DFT results

## Mn2CrGeS6 (R3), at 300 K
r²SCAN results
phonon frequency at which cumulative κ_lat reaches 50% of the total: 57 cm⁻¹
phonon frequency at which cumulative κ_lat reaches 90% of the total: 146 cm⁻¹

## SrGa2S4 (Cccm), at 300 K
r²SCAN results
phonon frequency at which cumulative κ_lat reaches 50% of the total: 51 cm⁻¹
phonon frequency at which cumulative κ_lat reaches 90% of the total: 148 cm⁻¹

## In2Ir4EuGe4 (I-42m), evaluated at temperature T = 600 K
r²SCAN results
phonon frequency at which cumulative κ_lat reaches 50% of the total: 42 cm⁻¹
phonon frequency at which cumulative κ_lat reaches 90% of the total: 96 cm⁻¹

## Ge, evaluated at temperature T = 600 K
r²SCAN results
phonon frequency at which cumulative κ_lat reaches 50% of the total: 59 cm⁻¹
phonon frequency at which cumulative κ_lat reaches 90% of the total: 145 cm⁻¹